- baddeleyite-type hafnium oxide, H-Zr pair (H_i–Zr_Hf), charge 0, spin 1/2, about C1 symmetry, nucleus: Hf with 7 O at 2.06 to 2.25 Å, 3.23 Å from the atom with the most spin: r2SCAN on HSE06 geometries (remark: this charge is never the stable one) net spin on the atom (in its Voronoi cell) 0.094 electrons